First-principles data

## reaction Ru(EtCp)(dmpd)* → Ru(CH3C(CH)CHC(CH2)CH3)(EtCp)* + H* on Ru(0001) precovered with 10.1 H per nm², 1.59 nm² cell, dmpd: 2,4-dimethylpentadienyl
harmonic transition-state theory on RPBE//rev-vdW-DF2 results
remark: the search may have missed a lower arrangement of the layer; any barrier to entering the layer is left out; may be too fast, as any rise to the separated fragments isn't counted
log10 of the unblocked reaction probability per gas-surface encounter at 300 °C (no blocking by the layer): -22.5

## alpha-Al2O3, interstitial Rh atom, net spin 1 μB at charge 0 and 0 μB at charge -1
HISS results
remark: this method missed its lab check
(0/-) thermodynamic transition level above the valence band edge: 6.80 eV
(0/-) thermodynamic transition level below the conduction band edge: 2.65 eV

## the aqueous oxidation of the Ge-Si bond of Ge(OSiH3)2(SiH3)-SiH3 (a cluster model of SiGe under its native oxide) by peracetic acid, 3 further explicit waters, etchant at 1 mol/L, multistep oxidation
PBE0-D3(BJ)/SMD//B3LYP-D4 results
remark: this method missed its lab check
complexation free energy at 25 °C (reactant complex minus separated reactants): 22.2 kJ/mol
Gibbs free energy of the first transition state (Ge-O bond formation and 3 H transfers) relative to the separated reactants at 25 °C: 63.4 kJ/mol
ΔG(INT1, adduct) at 25 °C relative to separated reactants: 59.1 kJ/mol
Gibbs energy of the second transition state relative to the separated reactants (Si-O forms and Ge-O breaks, 25 °C): 77.6 kJ/mol
Gibbs energy of the second intermediate relative to the separated reactants (with the bond whole, 25 °C): 63.0 kJ/mol
Gibbs energy of the third transition state relative to the separated reactants (Ge-O forms, Ge-Si breaks, O-O breaks and H transfer, 25 °C): 67.7 kJ/mol

## amorphous InGaZnO4, O atom (bonded to 1 Ga and 3 Zn; 3.35 Å from the defect) at interstitial H (charge -1; as a hydroxyl; nearest metals Ga at 2.4 Å, Ga at 2.5 Å, Ga at 2.7 Å, In at 2.8 Å and Ga at 2.9 Å)
HSE06 on r2SCAN geometries results
remark: such values missed their lab check; a learned potential made the glass; it may ionize in a larger cell; metals trap two of the electrons, and in HSE06 such forms are almost never as stable as charge +1
¹⁷O QCC (C_Q): -3.36 MHz

## H_O (one H on an O site) in amorphous In-Ga-Zn oxide with In:Ga:Zn = 1:1:4, charge -1, with H bonded to Zn at 1.60 Å, Zn at 1.71 Å, and 2.57 Å from the nearest O
r²SCAN results
remark: a learned potential made the glass; this method's wavenumbers just missed their lab check
ω_max of H (harmonic): 1768 cm^-1
Bader net charge on hydrogen: -0.42 e

## amorphous multicomponent oxide with In, Ga and Zn cations in a mole ratio of 5:1:6, In atom (with a share of the trapped electrons; neighbours O at 2.06, 2.25 and 2.33 Å; nearest metal In at 2.88 Å; 3.65 Å from the defect) at interstitial H (charge -1; as a hydroxyl; nearest metals Zn at 2.4 Å, Zn at 2.5 Å, In at 2.7 Å, Zn at 2.9 Å and Zn at 3.3 Å)
r²SCAN results
remark: not checked against measurements; a learned potential made the glass; it may ionize in a larger cell; metals trap two of the electrons, and in HSE06 such forms are almost never as stable as charge +1; without the cell's charged background, about 0.2 eV higher per unit of positive charge; with the core hole its sign may differ
initial-state In 1s core-level binding energy shift relative to the In average in the defect-free film: 0.52 eV
change in the atom's initial-state In 1s binding energy on introducing the defect: 0.01 eV

## free-standing TiO2(001) thin film (rutile, P42/mnm, 5 cation layers), bare
r2SCAN+rVV10 results
remark: not checked against measurements
magnitude of the in-plane cation–anion polar displacement at the film center: 0.163 Å
absolute out-of-plane polar displacement of the cations with respect to the anions at mid-film: 0.000 Å

## amorphous GaZnO_x (Ga/Zn = 1/5), O atom (bonded to 1 Ga and 3 Zn; 3.27 Å from the defect) at an O vacancy holding two H (charge 0; as two H on metals; the missing O was bonded to 2 Ga and 1 Zn; nearest metals Ga at 1.7 Å, Zn at 1.9 Å, Ga at 2.9 Å, Zn at 3.4 Å and Zn at 3.6 Å)
r²SCAN results
remark: such values missed their lab check; a learned potential made the glass; includes a lasting rearrangement of the glass
¹⁷O QCC (C_Q): -2.05 MHz
EFG asymmetry parameter η: 0.29

## amorphous InGaO_x (In/Ga = 1/1), O atom (bonded to 1 In and 2 Ga; 3.35 Å from the defect) at an O vacancy holding two H (charge +2; as one H on metal and a hydroxyl; the missing O was bonded to 2 In and 1 Ga; nearest metals Ga at 1.9 Å, In at 2.3 Å, In at 2.3 Å, Ga at 3.6 Å and In at 3.7 Å)
HSE06 on r2SCAN geometries results
remark: such values missed their lab check; a learned potential made the glass
¹⁷O QCC (C_Q): 4.76 MHz

## TaF_ads → Ta_ads + F_ads on TaSi2(10-12), Si-terminated
rev-vdW-DF2 results
remark: this method missed its lab check; the top lies below the separated reactants or products
E_TS − E_IS, with the adsorbed reactant as initial state: 1.24 eV

## SiO2 on strain-free, (001)-oriented Si0.75Ge0.25, Ge atom (bonded to 3 Si at 2.39 to 2.40 Å and 1 Ge at 2.45 Å; 7.9 Å into the Si0.75Ge0.25 from the interface) in a stack
HSE06 ΔSCF results
remark: atoms' shifts narrowly missed their lab check; one small model of the interface; the alloy is an ordered stand-in
Ge 2p core-level shift with respect to the mean binding energy in the Si0.75Ge0.25 interior: 0.00 eV

## Si(110) surface with all other sites capped by H, band of the bend of SiH bonded to three Si (the lower in wavenumber of 2 such; one mode per cell) at the reacting site after the step Si2H5* → SiH* + SiH4(g) (at two bonded surface atoms (Si-Si2H5 and Si-H)), 1.3 nm² cell
r2SCAN+rVV10 results
remark: not checked against measurements; this method's intensities are noisy on Si and Ge, and weak ones by twofold or more; the product may have lower forms
I_IR per cell (E ⊥ surface): 0.7 km/mol

## α-cristobalite SiO2(101) at a single-silanol coverage of 4.9 groups/nm², etch step (*O)2ZrF2 + HF(g) + H2O(g) → (*O)ZrF3···*OH + H2O(g) (HF adding across the Zr-O back bond, with H2O as the proton's relay; once the site has reacted with 1 HF; Zr in place of the reacting Si atom; the site also has a dative bond to *OH), 1.63 nm² cell
RPBE//r2SCAN+rVV10 results
remark: not checked against measurements; a lower adsorbed state, with the proton already passed, may exist
E_coads (both molecules before reaction, negative when bound): -0.85 eV

## Ga2O3 [C2/m], β-gallia-type structure, axes b < c < a, β = 104°, in shear on (100) along [011], other stresses relaxed
r²SCAN results
elastic strain energy per atom at a shear strain of 1.4%: 0.6 meV per atom
elastic strain energy per atom at a shear strain of 3.5%: 3.6 meV per atom
elastic strain energy per atom at a shear strain of 7%: 14.2 meV per atom
elastic strain energy per atom at a shear strain of 10.5%: 32.0 meV per atom
elastic strain energy per atom at a shear strain of 14%: 57.0 meV per atom
elastic strain energy per atom at a shear strain of 17.5%: 88.7 meV per atom

## Al(CH3CH(CH2)CH3)Cl2 adsorbed on Al-terminated Al3Ti(110)
rev-vdW-DF2 results
ΔZPE_ads: -0.01 eV
total net Bader charge summed over the adsorbate atoms: -1.11 e
ΔΦ upon adsorption (1 adsorbate per 1.4 nm²): 0.25 eV
largest harmonic frequency of the adsorbed species: 2990 cm^-1

## the aqueous cleavage of the Si-O bond of Si(OH)-O at a bridgehead of the cage Si(OSiH2O)3SiH (a cluster model of SiO2) by OH⁻, 3 further explicit waters, etchant at 1 mol/L, associative path
r2SCAN-D4/SMD//B3LYP-D4 results
remark: this method missed its lab check; the change with temperature is unreliable
log10(k_Eyring/s⁻¹) per bond at 80 °C with 1 mol/L etchant: 4.1

## CH3C(CH2)N* → CH3C(CH)N* + H* on Mo(110)
rev-vdW-DF2 results
remark: not checked against measurements
reaction energy E_rxn, non-interacting separate adsorbates: -0.41 eV

## initially bare monoclinic ZrO2(-111), after adsorbing 0.8 HBr per nm², 1.33 nm² cell
HSE06//r2SCAN+rVV10 results
vacuum-referenced valence-band maximum (VBM) of the slab: -7.40 eV
LUMO level of the slab relative to vacuum: -2.54 eV

## FeSi-type RuSi, interstitial Zn atom
r2SCAN with HSE06 band edges results
remark: a lower state may be missing; a further charge may be stable; this method missed its lab check
most positive stable charge state: 2 e
lowest value of q among the stable charge states: 0.00 e

## a shorted capacitor of tetragonal (P4mm) KNbO3 (001) between TiN(001) electrodes, 17 cation planes thick, ending in KO, rock-salt TiN strained to fit the film, abrupt single-domain model, polarity named as it started, planes counted from the interface that the polarization points away from
r2SCAN+rVV10 results
remark: not checked against measurements; the electrode is strained by up to 6.0%; the film lost most of its polarization as it relaxed
layer-projected DOS at the Fermi energy, cation layer 1: 0.015 per eV per cation
layer-projected DOS at the Fermi energy, cation layer 2: 0.52 per eV per cation
layer-projected DOS at the Fermi energy, cation layer 3: 0.0055 per eV per cation
layer-projected DOS at the Fermi energy, cation layer 4: 0.38 per eV per cation
layer-projected DOS at the Fermi energy, cation layer 5: 0.0055 per eV per cation
layer-projected DOS at the Fermi energy, cation layer 6: 0.47 per eV per cation

## bcc W, substitutional Li dopant
GGA-PBEsol results
remark: this method missed its lab check
elastic dipole P, with P_ij = P δ_ij (positive for expansion of the host): -6.0 eV

## Ga atom dissolved interstitially in amorphous Si4O5N2, charge 0, mean over cells
HSE06 on r2SCAN geometries results
remark: not checked against measurements; a learned potential made the glass; charge or spin leaves the guest in some cells; a lower path may be missing; an electronic state is unsure
overall barrier to travel 10 Å from the most stable position: 3.06 eV

## gaseous InCl2(PH3), name: dichloro(phosphine)indium
binary-encounter-Bethe (BEB) theory on Hartree-Fock orbitals with an ωB97M-V threshold results
remark: not checked against measurements
peak electron-impact total ionization cross section (TICS): 14.8 Å²
electron kinetic energy at the ionisation cross-section peak (E_peak): 68 eV

## conversion of [Ti(OH)4(H2O)2] to [Ti(H3SiO4)(OH)3(H2O)2] in water with uptake of H4SiO4 and release of H2O, ligand, in any protonation state: silicate
PBE0-D3(BJ)/SMD//B3LYP-D4 with 12 explicit outer waters results
remark: not checked against measurements, and ωB97M-V/SMD's mean absolute error on binding constants is 1.8 log units
log10 equilibrium constant (25 °C): 2.6

## regular Si-Si bond with added 2 F near the interface of SiO2 on Si(001) (model 2), 1.9 Å into the Si from interface 1
r²SCAN results
remark: one site in one model; one charge is only metastable; the defect moves or rebonds away from this site; the same calculation in HSE06 missed its lab check
+2/+1 trap level above the silicon valence band edge: 0.79 eV
+1/0 trap level above the silicon valence band edge: -3.23 eV

## gaseous bis(dimethylamino)dimethylsilane (SiMe2(NMe2)2), Si atom (bonded to 2 N and 2 C), isolated molecule
r2SCAN on r2SCAN+rVV10 geometries results
atoms-in-molecules (AIM) charge on Si in the ground state: 2.95 e
q_Bader(Si) with the core hole (hole charge included): 2.45 e

## amorphous InGaO_x (In/Ga = 3/1), O atom (bonded to 4 In; 2.88 Å from the defect) at an O vacancy holding one H (charge +1; as H on metal; the missing O was bonded to 3 In and 1 Ga; nearest metals Ga at 1.8 Å, In at 2.3 Å, In at 2.4 Å, In at 2.8 Å and In at 3.7 Å)
HSE06 on r2SCAN geometries results
remark: such values missed their lab check; a learned potential made the glass
¹⁷O QCC (C_Q): -2.71 MHz

## bare Ir(111), C atom (bonded to H and 2 C, and to Ir of the surface) of intact adsorbed acetylacetone (enol), coverage 0.98 per nm²
PBEsol ΔSCF on r2SCAN+rVV10 geometries results
remark: its lab check passed, but had no case like this
C 1s BE (vs. E_F, one-point calibration to experiment): 284.32 eV

## vapor-phase ligand metathesis of BBr3 with AlH3 giving BHBr2 and AlH2Br
PBE0-D3(BJ)//ωB97X-D3(BJ) results
remark: not checked against measurements
heat of reaction ΔH at 298 K: -97.7 kJ/mol

## Al,Gd-codoped polar orthorhombic (Pca2_1) HfO2 with Al on 3.12% and Gd on 3.12% of the cation sites and compensating vacancies on 1.56% of the O sites, stress-free, one quasi-random Hf30AlGdO63 cell, uniform polarization reversal with oxygen crossing the cation planes, through Pbcm
GGA-PBEsol results
remark: not checked against measurements
energy barrier for polarization reversal: 146.3 meV per formula unit
energy difference between the reversed and initial states at fixed dopant positions: -1.0 meV per formula unit
P_sp (half the switching charge along c): 69.9 μC cm⁻²

## aqueous cleavage of the Si-Si bond of SiH2(OH)-SiH2CH3 (a cluster model of carbon-doped silicon) by water, 3 further explicit waters, in pure water, direct path with no adduct
ωB97M-V/C-PCM//B3LYP-D4 results
remark: this method missed its lab check; the change with temperature is unreliable
log10 of the Eyring rate constant per bond (s⁻¹) in pure water at 80 °C: -8.7
log10 of the Eyring rate constant per bond (s⁻¹) in pure water at 160 °C: -6.1

## bare TiN(100) versus amorphous SiO2 with 4.1 OH per nm², initial uptake of bis(cyclopentadienyl)dihydridomolybdenum after the inhibitor bis(dimethylamino)dimethylsilane (100 Pa; a layer with a one-molecule gap in each cell wherever it stays), precursor at 10 Pa
transition-state theory on rev-vdW-DF2//r2SCAN+rVV10 (no better than guessing on published processes) results
remark: this method missed its lab check on sticking probabilities; first steps on ideal surfaces, not a film's selectivity; one patch of a glass that a learned potential made; the slab has a lower form; this approach missed its lab check on selectivity; uptake on SiO2 is rough; uptake on TiN(100) may be too high
log10 of the uptake rate on TiN(100) over that on SiO2 at 150 °C: 28.3
log10 of the uptake rate on TiN(100) over that on SiO2 at 250 °C: 23.6